DFT results

Q: What does PBEsol give for Ba3Al2Sn2 in Immm (r²SCAN geometry, a < b < c setting)?
A: The specific Sharvin conductance, (001) plane is 0.0558 ×10¹⁵ S/m², the specific Sharvin conductance, (100) plane is 0.221 ×10¹⁵ S/m², the specific Sharvin conductance, (010) plane is 0.154 ×10¹⁵ S/m², the specific Sharvin conductance, (110) plane is 0.206 ×10¹⁵ S/m², the specific Sharvin conductance, (101) plane is 0.216 ×10¹⁵ S/m² and the specific Sharvin conductance, (011) plane is 0.150 ×10¹⁵ S/m².